DFT results

DFT-r2SCAN run on ordered GaP₀.₅As₀.₅ (P2₁/m), V(P)⁰, calculated in a cell of 32 atoms finished: mean outward shift of the defect site's first shell of neighbours = -0.170 Å, largest shift of a host atom = 0.433 Å
DFT-r2SCAN run on KNb₃O₈ (potassium triniobate) (P2₁/m), Zr(Nb) (4-fold site), site fraction 1/12 finished: lattice constant a = 3.821 Å, lattice constant b = 8.949 Å, lattice constant c = 10.86 Å, mean distance from the doped site to its 4 nearest neighbours = 2.006 Å, change in volume per atom = 0.717 %
rVV10 run on ordered Al₂Se₁.₅S₁.₅ (Cm) (remark: doubtful) finished: mean electron mass = 0.26 electron masses
DFT-HSE06 run on Ga₄Co₅Mn (P4/mmm), (1 1 0) face, 6.0 Å thick layer finished: net moment = 1.15 μB per atom
PET-OMAD-S (machine-learned potential) run on MgBaH₄ (Cmcm), (1 1 0) face, 3.9 Å thick layer finished: surface energy = 0.53 J/m²
DFT-PBEsol run on orthorhombic platinum monogermanide, (1 1 0) face, 4.7 Å thick layer finished: surface energy = 1.31 J/m²
rMS-RPBEl run on SnCu₃ (Pm3̄m), (1 1 1) face, 8.8 Å thick layer finished: work function = 4.47 eV
DFT-HSE06 run on Ag₂V₄O₁₁ (silver vanadium oxide) (P1̄), Zr(V) (site 2 of 2), site fraction 1/8 finished: net spin moment of the cell = 1 μB, largest spin moment on one atom = 0.509 μB
DFT-HSE06 run on Pd2TlSe3 (P-3m1), Ir substituting for Pd (6-fold site), 1 in 12 finished: calculated gap between filled and empty levels = 0.000 eV
DFT-r2SCAN run on Cu₂Ag₇ (C2/m) finished: density of states within about 0.4 eV of the Fermi level = 0.270 states/eV per atom
DFT-PBEsol run on SnAg₇ (Fm3̄m), V(Ag)⁰ (next to 10 Ag and 2 Sn), calculated in a cell of 32 atoms finished: density of states within about 0.4 eV of the Fermi level = 0.294 states/eV per atom
DFT-r2SCAN run on AuNiSr₂N (P4/mmm), V(N)⁰, calculated in a cell of 30 atoms finished: mean outward shift of the defect site's first shell of neighbours = 0.079 Å, largest shift of a host atom = 0.079 Å
HSE12 run on CsRbPtC2 (P3m1), (11-20) surface, 11.0 Å film finished: calculated band gap = 1.54 eV
DFT-PBEsol run on Sn₂InAu₈ (C2/m), (1 0 0) face, 7.4 Å thick layer finished: work function = 4.51 eV
DFT-PBEsol run on NiMnPd₆S₈ (P2/m) finished: net moment = 0.22 μB per atom
DFT-r2SCAN run on CdSbAsO₅ (P1̄) finished: volume = 14.3 Å³ per atom